Within B2GP-PLYP-D3(BJ)//ωB97X-D3(BJ), the gas-phase dissociative electron attachment e⁻ + Mo(iPr)Cl5 → Mo(iPr)Cl4 + Cl⁻ (remark: not checked against measurements) is found to have a thermochemical threshold energy at 0 K of -1.82 eV.

the gas-phase ion-pair formation e⁻ + SiMe2I → SiMe2⁺ + I⁻ + e⁻ was studied in B2GP-PLYP-D3(BJ)//ωB97X-D3(BJ) (remark: not checked against measurements), where its thermochemical threshold energy at 0 K equals 7.14 eV.